Calculated properties

1. amorphous SiO2 with 4.1 OH per nm², reaction O-H* + MoO2Cl2 → O-MoO2Cl* + HCl at a full inhibitor layer of hexamethyldisilazane (bound by SiMe3(NHSiMe3) + H* → SiC3H9* + SiC3H11N; 2.8 per nm²), 1.45 nm² cell, gas at 10 Pa: transition-state theory on optB88-vdW//r²SCAN+rVV10 (remark: not checked against measurements; one patch of a glass that a learned potential made; the slab has a lower form; with estimated vibrations) log10 of the net turnover frequency in s⁻¹ at 250 °C, neglecting competing reactions -7.8, log10 of the net turnover frequency in s⁻¹ at 400 °C, neglecting competing reactions -6.3, log10 of the net turnover frequency in s⁻¹ at 550 °C, neglecting competing reactions -5.4